## H at the Ir(111)/β-Si3N4(0001) coincidence interface, area per solute 1.60 nm², supercell with 25:3 surface cells, rotation angle 30°, in-plane strains in Si3N4 of 3.2% and 3.2%
r2SCAN meta-GGA results
remark: not checked against measurements; an idealized interface, with no sites tried inside the Si3N4
segregation energy from an interstitial site in bulk Ir (negative if bound) (most stable site): -1.48 eV

## B segregated at the Σ5 (310)[001] symmetric tilt grain boundary in fcc Ir, energetically preferred interstitial position, 0.94 nm² of boundary area per solute atom
r2SCAN meta-GGA results
remark: this method missed its lab check
segregation energy from an interstitial site in bulk Ir (negative if bound): -1.77 eV

## N segregant at the Ta-terminated Ir(111)/WC-type TaN(0001) coincidence interface, area per solute 1.02 nm², supercell with 16:13 surface cells, rotation angle 13.9°, in-plane strains in TaN of 2.7% and 2.7%
RPBE results
remark: not checked against measurements; an idealized interface, with no sites tried inside the TaN
segregation energy from an interstitial site in bulk Ir (negative if bound) (most stable site): -2.83 eV

## H solute at the CSL-matched Ir(111)‖Ti(0001) interface, 1 solute per 1.02 nm², 16:13 surface unit cell match, twist angle 13.9°, Ti strain 2.7% and 2.7%
DFT (PBEsol) results
remark: not checked against measurements; an idealized interface, with no sites tried inside the Ti; the interface's composition is only metastable; a lower structure may exist
segregation energy from an interstitial site in bulk Ir (negative if bound) (most stable site): -1.72 eV

## C at the Ir/TiN coincidence phase boundary with (111) planes facing each other and Ti-terminated TiN, area per solute 1.02 nm², supercell with 16:13 surface cells, rotation angle 13.9°, in-plane strains in TiN of 0.8% and 0.8%
r2SCAN meta-GGA results
remark: not checked against measurements; an idealized interface, with no sites tried inside the TiN
segregation energy from an interstitial site in bulk Ir (negative if bound) (most stable site): -2.23 eV